First-principles data

F-terminated amorphous HfO2 (6.7 F nm⁻²), F atom (bonded to C; one of 6 alike) of intact adsorbed hexafluoroacetylacetone (enol), θ = 0.84 nm⁻²; r²SCAN ΔSCF on r²SCAN+rVV10 geometries (remark: its lab check passed, but had no case like this; one small patch, and a learned potential made the glass; the surface is metastable, as it has a lower form; a bond of the surface opens); BE(F 1s) relative to E_vac of the surface prior to adsorption (single-line experimental calibration): 693.58 eV